| crystal | space group | system | method | result |
|---|---|---|---|---|
| Li2MoNF5 | P1 | - | r2SCAN meta-GGA | ΔE_f -2.6 eV/atom |
| AlB2-type ZrB2 | P6/mmm | - | r2SCAN meta-GGA | magnetic moment per atom 0.0 μB per atom |
| CdFe2F6 | C2/m | - | r²SCAN+U | density 4.73 g cm⁻³; formation energy ΔE_cp relative to the most competing phases 44 meV/atom |
| CsLiAs2O6 | P1 | - | r2SCAN meta-GGA | density 3.89 g cm⁻³; formation energy ΔE_cp relative to the most competing phases 40 meV/atom; cohesive energy 4.16 eV/atom |
| CeIrPt2Si2 | Cmmm | - | DFT (PBE) | calculated electronic band gap 0.0 eV |
| NaTlS | P4/nmm | - | r²SCAN+rVV10 | density 5.79 g cm⁻³; formation energy ΔE_cp relative to the most competing phases 59 meV/atom; cohesive energy 2.97 eV/atom |
| B1 LaN | - | - | r2SCAN meta-GGA | calculated smallest direct band-gap energy E_g,dir 0.20 eV |
| Li2FeO3 | C2/m | double counting: following, kelvin: 600 | PBEsol+DMFT at 600 K | proportion of states on the magnetic ions at that gap's poorer edge 41 % |
| SrIrTcO6 | P-31c | - | r2SCAN meta-GGA | magnetic moment per atom 0.0 μB per atom |
| RbNbB2O6 | Pmn21 | - | HSE06 hybrid DFT | calculated smallest direct band-gap energy E_g,dir 5.25 eV; density 3.45 g cm⁻³; formation energy ΔE_cp relative to the most competing phases -13 meV/atom |
| Fr4Sn2S5 | P-1 | - | r2SCAN meta-GGA | volume 41 Å3/atom |
| VOBr | I4/m | - | DFT (PBE) | magnetic moment per atom 0.7 μB per atom |